Simulation summary

Q: What does r2SCAN+U shifted to the HSE06 gap give for monoclinic iron tetrapolyvanadate in P21/c?
A: The n (λ = 589 nm, E at 43° to c) is 2.15, the refractive index for 589 nm light polarised at an angle of 29° to the a-axis is 2.17 and the refractive index at 589 nm for light polarized along b is 2.20.

Task: estimate the r2SCAN+U shifted to the HSE06 gap result for tetragonal BaSmFe2O5 in P4/mmm.
Answer: RI at 589 nm (polarization ⊥ c) 2.35 and refractive index n in the crystallographic c direction at λ = 589 nm 0.88

Q: What does r2SCAN shifted to the HSE06 gap give for monoclinic Er3Si3O10F in P21/c?
A: The refractive index at 589 nm for light polarized along b is 1.71, the refractive index for 589 nm light polarised at an angle of 5° to the a-axis is 1.73 and the index of refraction at 589 nm almost perpendicular to the ab-plane is 1.74.

Q: What does r2SCAN shifted to the HSE06 gap give for Hf2ON2 in P1?
A: The n (λ = 589 nm, E at 26° to c) is 2.55, the real part of the refractive index at 589 nm with the electric field 26° off the b axis is 2.57 and the refractive index for 589 nm light polarised at an angle of 44° to the a-axis is 2.59.

Task: estimate the r2SCAN+U shifted to the HSE06 gap result for wolframite-type FeVO4 in P2/c.
Answer: refractive index at 589 nm for light polarized along b 2.71, index of refraction at 589 nm almost perpendicular to the ab-plane 2.94 and refractive index for 589 nm light polarised at an angle of 10° to the a-axis 3.14

Task: estimate the r2SCAN+U shifted to the HSE06 gap result for Na2CePuBr8 in P2/m.
Answer: refractive index for 589 nm light polarised at an angle of 38° to the a-axis 1.69, refractive index at 589 nm for light polarized along b 1.75 and n (λ = 589 nm, E at 41° to c) 1.76

Task: estimate the r2SCAN shifted to the HSE06 gap result for monoclinic KCuPdSe5 in P21/m.
Answer: refractive index for 589 nm light polarised at an angle of 24° to the a-axis 3.67, n (λ = 589 nm, E at 37° to c) 4.43 and refractive index at 589 nm for light polarized along b 4.82

Task: estimate the r2SCAN+U shifted to the HSE06 gap result for monoclinic Ce5Ta2O12 in C2/m.
Answer: real part of the refractive index at 589 nm with the electric field 3° off the b axis 0.82, n (λ = 589 nm, E at 12° to c) 2.10 and refractive index for 589 nm light polarised at an angle of 30° to the a-axis 2.18

Task: estimate the r2SCAN shifted to the HSE06 gap result for trigonal ordered Ba1.5Sr0.5BeO3 in P-3m1.
Answer: RI at 589 nm (polarization ⊥ c) 1.84 and refractive index n in the crystallographic c direction at λ = 589 nm 1.90

Q: What does r2SCAN+rVV10 shifted to the HSE06 gap give for tetragonal BaAtF in P4/nmm?
A: The RI at 589 nm (polarization ⊥ c) is 2.07 and the refractive index n in the crystallographic c direction at λ = 589 nm is 2.05.

Task: estimate the r2SCAN shifted to the HSE06 gap result for monoclinic AmSbO4 in P21/c.
Answer: refractive index for 589 nm light polarised at an angle of 32° to the a-axis 2.14, refractive index at 589 nm for light polarized along b 2.20 and n (λ = 589 nm, E at 43° to c) 2.20

Task: estimate the r2SCAN shifted to the HSE06 gap result for LaMnN3 in Cmcm.
Answer: refractive index along the a axis at 589 nm 2.00, refractive index at 589 nm for light polarized along b 4.24 and refractive index n in the crystallographic c direction at λ = 589 nm 3.87

Q: What does r2SCAN shifted to the HSE06 gap give for monoclinic Na3AlCr2Se6 in C2/m?
A: The refractive index along c* at a wavelength of 589 nm is 2.81, the refractive index along the a axis at 589 nm is 3.37 and the refractive index at 589 nm for light polarized along b is 3.38.

Q: What does r2SCAN shifted to the HSE06 gap give for TlPu2F7 in Cmmm?
A: The refractive index along the a axis at 589 nm is 1.60, the refractive index at 589 nm for light polarized along b is 1.60 and the refractive index n in the crystallographic c direction at λ = 589 nm is 1.62.

Task: estimate the r2SCAN shifted to the HSE06 gap result for La(CN2)F in P21/m.
Answer: n (λ = 589 nm, E at 41° to c) 1.83, refractive index at 589 nm for light polarized along b 1.85 and refractive index for 589 nm light polarised at an angle of 27° to the a-axis 2.43

Q: What does r2SCAN shifted to the HSE06 gap give for monoclinic SrAu2(SO4)4 in C2/m?
A: The refractive index for 589 nm light polarised at an angle of 21° to the a-axis is 1.66, the n (λ = 589 nm, E at 43° to c) is 1.91 and the refractive index at 589 nm for light polarized along b is 1.99.

Task: estimate the r2SCAN+rVV10 shifted to the HSE06 gap result for monoclinic Na3TlPa2Te6 in C2/m.
Answer: n (λ = 589 nm, E at 35° to c) 2.74, real part of the refractive index at 589 nm with the electric field 7° off the b axis 3.04 and refractive index for 589 nm light polarised at an angle of 46° to the a-axis 3.19

Task: estimate the r2SCAN shifted to the HSE06 gap result for rhombohedral CsRu(PO4)2 in R-3.
Answer: RI at 589 nm (polarization ⊥ c) 2.52 and refractive index n in the crystallographic c direction at λ = 589 nm 2.27

Q: What does r2SCAN shifted to the HSE06 gap give for orthorhombic Li4Lu2O5 in Cmmm?
A: The refractive index along the a axis at 589 nm is 1.82, the refractive index at 589 nm for light polarized along b is 1.82 and the refractive index n in the crystallographic c direction at λ = 589 nm is 1.81.

Q: What does r2SCAN shifted to the HSE06 gap with spin–orbit coupling give for rhombohedral NaAtBr2 in R-3m?
A: The RI at 589 nm (polarization ⊥ c) is 1.77 and the refractive index n in the crystallographic c direction at λ = 589 nm is 2.63.

Task: estimate the r2SCAN+rVV10 shifted to the HSE06 gap result for K3FeAs2 in Ibam.
Answer: refractive index along the a axis at 589 nm 3.34, refractive index at 589 nm for light polarized along b 2.99 and refractive index n in the crystallographic c direction at λ = 589 nm 2.88

Task: estimate the r2SCAN shifted to the HSE06 gap result for TaO(AsO4) in Pnma.
Answer: refractive index along the a axis at 589 nm 1.81, refractive index at 589 nm for light polarized along b 1.89 and refractive index n in the crystallographic c direction at λ = 589 nm 1.84

Q: What does r2SCAN shifted to the HSE06 gap give for orthorhombic ordered Ba1.5Sr0.5Sn in Ibam?
A: The refractive index along the a axis at 589 nm is 3.62, the refractive index at 589 nm for light polarized along b is 3.01 and the refractive index n in the crystallographic c direction at λ = 589 nm is 3.47.

Task: estimate the r2SCAN shifted to the HSE06 gap result for orthorhombic CsTlSbF5 in Cmcm.
Answer: refractive index along the a axis at 589 nm 1.73, refractive index at 589 nm for light polarized along b 1.68 and refractive index n in the crystallographic c direction at λ = 589 nm 1.71